Calculated properties

We ran r²SCAN+rVV10+SOC on Cd6Se5S in P31m (remark: doubtful: it includes the strain energy of another functional's geometry) and found that its mixing enthalpy with respect to P63mc CdSe and P63mc CdS is 1.558 meV/atom.

Experiment gives Al2O3 (phase not stated) a mean surface energy of 0.905 J/m² (polycrystal). We ran WC on the (100) surface of theta-Al2O3 in C2/m (11.6 Å film) (remark: doubtful: it includes the strain energy of another functional's geometry) and found that its E_surf is 0.99 J/m^2.

When ordered Mg0.25Cd0.75O in Amm2 is calculated with DFT-PBEsol (remark: doubtful: the gap is so narrow that the bands may be inverted), the harmonic mean of the directional hole effective masses is 0.239 m₀.

When the (010) surface of Ni3Al2Sb2 in Cm (9.8 Å film) is calculated with DFT-PBE, the E_surf is 1.12 J/m^2.

We ran DFT-PBE on a CoPtSi2(001) slab in P21 (9.4 Å film) and found that its electronic density of states near the Fermi level (within about 0.2 eV) is 0.578 states/eV per atom.

When Cd replacing In in ordered In0.5Ga0.5S in R3m (1 in 7) is calculated with DFT (r2SCAN) (remark: doubtful: it includes the strain energy of another functional's geometry), the substitution energy is 1.23 eV.

We ran MACE-MPA-0 (machine-learned potential) on a neutral Te antisite on the In site in chalcopyrite lithium indium telluride (32-atom cell, from the pure elements) and found that its formation energy is 1.89 eV.

When ScInO3 in R32 is calculated with DFT (LDA), the average electron effective mass is 0.34 m₀.

When Te replacing Se in a sheet of InGaSSe (1 in 9) is calculated with BLYP (remark: doubtful), the conduction band minimum below the vacuum level is 4.56 eV.

When the (110) surface of Hf2CN in P4/mmm (4.6 Å film) is calculated with DFT (r2SCAN) (remark: doubtful: it includes the strain energy of another functional's geometry), the E_surf is 1.91 J/m^2.

We ran DFT-PBEsol on Ni replacing Fe in iron(III) niobate in F222 (1 in 6) and found that its lattice parameter a is 5.410 angstrom, its b lattice parameter is 5.410 angstrom, its length of lattice vector c is 9.850 angstrom, its average distance from the dopant site to its 6 nearest neighbors is 2.017 angstrom and its volumetric strain based on volume per atom is -0.859 %.

We ran DFT (r2SCAN) on the (110) surface of VTaC2 in P4/mmm (4.4 Å film) and found that its E_surf is 1.69 J/m^2.

When a 2D slab of Cr2Si2Te5S is calculated with WC (remark: doubtful: it includes the strain energy of another functional's geometry), the formation energy per atom is -0.18 eV atom⁻¹.

When CsKO in F-43m is calculated with DFT (LDA), the lattice parameter a is 6.594 angstrom.

We ran DFT (r2SCAN) on an AlBN2(11-20) slab in P3m1 (7.1 Å film) and found that its conduction band minimum below the vacuum level is 2.18 eV.

We ran PBEsol+D3 on a 2D slab of Sn3Se2S4 in P-1 (2 layers) and found that its conduction band minimum below the vacuum level is 5.27 eV.